Calculated properties

- CoCu7 (space group I4/mmm), neutral Cu monovacancy (V_Cu) (site 3 of 3), 32-atom cell, Cu-rich: PBEsol formation energy E_f 1.46 eV
- ScZrP2 (space group R-3m), neutral Sc vacancy, 52-atom cell, from the pure elements: mBEEF (remark: doubtful: it includes the strain energy of another functional's geometry) formation energy E_f 3.88 eV